Relaxed structures from a DFT study of the etch step (*NH)(*O)2SiF + HCl(g) → (*NH)(*O)SiClF + *OH (HCl breaking the Si-O back bond; NH in place of one of the site's O neighbours) on α-cristobalite SiO2(101) with 4.9 single silanols per nm²

They can include metastable forms, forms that only their symmetry keeps from distorting, and reference structures, such as a clean host or a free molecule. Many lattices were held, and may come from another functional. Learned potentials proposed many of the starting structures, and made any amorphous part.

A slab (1 Cl, 1 F, 17 H, 1 N, 62 O and 32 Si atoms), relaxed in r2SCAN+rVV10 with the first 40 atoms held:
114
Lattice="12.8567 0 0 -2.0524 12.6918 0 0 0 22.5" pbc="T T F"
H 7.08 2.814 6
H 3.353 5.987 6
H -0.375 9.16 6
H 8.755 12.333 6
H 1.73 0.184 6.474
H 10.859 3.357 6.474
H 7.132 6.53 6.474
H 3.405 9.703 6.474
O 5.86 1.102 7.332
O 2.133 4.275 7.332
O 11.262 7.448 7.332
O 7.535 10.621 7.332
Si 6.589 2.542 7.355
Si 2.862 5.715 7.355
Si -0.866 8.888 7.355
Si 8.264 12.061 7.355
Si 2.254 0.295 7.843
O 9.267 0.518 7.774
Si 11.383 3.467 7.843
O 5.539 3.691 7.774
Si 7.656 6.64 7.843
O 1.812 6.864 7.774
Si 3.929 9.813 7.843
O 10.941 10.037 7.774
O 0 2.816 7.898
O 9.129 5.989 7.898
O 5.402 9.162 7.898
O 1.675 12.335 7.898
Si 5.232 0.017 8.345
O 2.383 1.84 8.29
Si 1.505 3.19 8.345
O 11.512 5.013 8.29
Si 10.634 6.363 8.345
O 7.785 8.186 8.29
Si 6.907 9.536 8.345
O 4.058 11.358 8.29
O 7.806 2.577 8.414
O 4.078 5.75 8.414
O 0.351 8.923 8.414
O 9.481 12.096 8.414
Si 10.78 11.239 8.848
Si 9.103 1.718 8.853
O 10.408 2.67 8.867
Si 5.376 4.891 8.856
O 6.679 5.846 8.866
Si 1.649 8.067 8.855
O 2.956 9.019 8.865
O -0.77 12.191 8.864
O 5.295 0.625 9.844
O 1.547 3.868 9.805
O 10.622 7.009 9.825
O 6.968 10.134 9.836
O 8.889 1.125 10.35
O 5.169 4.306 10.348
O 10.576 10.675 10.343
O 1.433 7.528 10.363
H 5.292 11.837 11.04
O 0.093 2.193 11.173
Si 0.859 3.619 11.236
Si 4.585 0.421 11.275
O 9.111 5.434 11.285
Si 9.953 6.82 11.284
O 5.533 8.426 11.312
Si 6.255 9.873 11.261
O 1.833 11.659 11.302
O 3.487 1.584 11.517
O 5.092 10.989 11.455
O -0.172 4.812 11.564
O 8.983 8.067 11.623
Si 9.435 1.399 11.864
Si 5.643 4.451 11.893
Si 1.92 7.686 11.9
Si 11.081 10.912 11.862
O 10.908 0.767 12.058
O 9.549 2.983 12.131
O 7.123 3.836 12.088
O 3.392 7.052 12.072
O -0.311 10.263 12.059
O -1.606 12.482 12.212
Si 12.45 1.156 12.318
O 5.738 5.997 12.342
O 5.71 0.603 12.426
O 2.012 3.62 12.371
Si 8.647 4.31 12.362
O 11.139 6.794 12.382
Si 4.936 7.389 12.409
O 2.046 9.239 12.359
O 7.392 10 12.411
Si 1.22 10.627 12.398
Si 3.29 2.684 12.702
Si -0.413 5.91 12.738
O 4.601 3.621 12.813
O 0.871 6.892 12.84
Si 8.756 9.184 12.787
O 10.009 10.207 12.838
N 8.446 0.544 12.971
H 6.889 12.408 13.298
Si 6.86 0.58 13.541
O -0.206 1.857 13.776
O 8.787 4.874 13.87
O 5.182 7.971 13.908
O 1.311 11.355 13.859
H 0.696 1.819 14.131
O 2.906 1.917 14.088
O -0.756 5.157 14.135
H 4.902 8.87 14.103
H 3.172 0.993 14.183
H -0.464 4.243 14.238
H 9.673 5.071 14.201
O 8.632 8.537 14.259
H 7.858 7.995 14.447
H 2.124 11.214 14.36
F 6.595 1.826 14.469
Cl 4.538 11.629 14.76

A slab (1 Cl, 1 F, 17 H, 1 N, 62 O and 32 Si atoms), relaxed in r2SCAN+rVV10 with the first 40 atoms held:
114
Lattice="12.8567 0 0 -2.0524 12.6918 0 0 0 22.5" pbc="T T F"
H 7.08 2.814 6
H 3.353 5.987 6
H -0.375 9.16 6
H 8.755 12.333 6
H 1.73 0.184 6.474
H 10.859 3.357 6.474
H 7.132 6.53 6.474
H 3.405 9.703 6.474
O 5.86 1.102 7.332
O 2.133 4.275 7.332
O 11.262 7.448 7.332
O 7.535 10.621 7.332
Si 6.589 2.542 7.355
Si 2.862 5.715 7.355
Si -0.866 8.888 7.355
Si 8.264 12.061 7.355
Si 2.254 0.294 7.843
O 9.266 0.518 7.774
Si 11.383 3.467 7.843
O 5.539 3.691 7.774
Si 7.656 6.64 7.843
O 1.812 6.864 7.774
Si 3.929 9.813 7.843
O 10.942 10.037 7.774
O 0 2.816 7.898
O 9.129 5.989 7.898
O 5.402 9.162 7.898
O 1.675 12.335 7.898
Si 5.232 0.017 8.345
O 2.383 1.84 8.29
Si 1.505 3.19 8.345
O 11.512 5.013 8.29
Si 10.634 6.363 8.345
O 7.785 8.186 8.29
Si 6.907 9.536 8.345
O 4.058 11.358 8.29
O 7.806 2.577 8.414
O 4.078 5.75 8.414
O 0.351 8.923 8.414
O 9.48 12.096 8.414
Si 5.381 4.894 8.849
Si 10.779 11.238 8.849
Si 9.102 1.716 8.856
O 10.408 2.666 8.869
O 6.679 5.851 8.863
Si 1.651 8.065 8.855
O 2.953 9.023 8.864
O -0.772 12.192 8.866
O 5.246 0.632 9.844
O 1.541 3.864 9.81
O 10.649 7.039 9.811
O 6.974 10.157 9.824
O 5.217 4.294 10.339
O 1.465 7.484 10.349
O 10.567 10.67 10.344
O 8.875 1.126 10.36
H 5.379 11.995 10.923
O 0.07 2.238 11.219
Si 0.851 3.654 11.247
O 9.095 5.505 11.245
Si 4.582 0.518 11.312
Si 9.956 6.876 11.254
O 5.464 8.579 11.338
Si 6.231 9.995 11.25
O 5.138 11.182 11.384
O 1.805 11.782 11.462
O 3.527 1.726 11.557
O -0.168 4.868 11.555
O 8.992 8.13 11.576
Si 9.434 1.455 11.863
Si 5.696 4.559 11.865
Si 1.944 7.714 11.883
Si 11.078 10.919 11.86
O 9.587 3.052 12.033
O 10.895 0.801 12.08
O 3.407 7.081 12.129
O -0.318 10.274 12.059
O 7.156 3.924 12.153
O 5.818 6.13 12.181
O 2.062 9.283 12.231
O -1.623 12.495 12.186
Si 12.443 1.168 12.337
Si 8.7 4.37 12.335
O 5.77 0.756 12.384
O 1.992 3.674 12.396
O 11.122 6.845 12.379
Si 4.948 7.475 12.411
O 7.391 10.099 12.385
Si 1.208 10.636 12.448
Si 3.339 2.842 12.728
Si -0.412 5.976 12.717
Si 8.718 9.235 12.734
O 4.62 3.82 12.818
O 0.869 6.955 12.833
O 10.001 10.219 12.848
N 8.456 0.703 13.047
H 6.958 12.685 13.52
Si 6.847 0.636 13.555
O -0.206 1.811 13.819
O 8.976 4.929 13.834
O 5.112 8.023 13.924
O 1.24 11.134 13.987
H 9.902 4.939 14.12
O -0.787 5.234 14.12
O 8.351 8.516 14.147
H 0.667 1.689 14.216
O 3.055 2.153 14.174
H 6.01 8.203 14.231
H -0.32 4.42 14.339
H 8.856 7.742 14.415
H 2.103 11.177 14.415
F 6.479 1.801 14.571
Cl 4.537 11.609 14.637
H 3.811 1.961 14.736
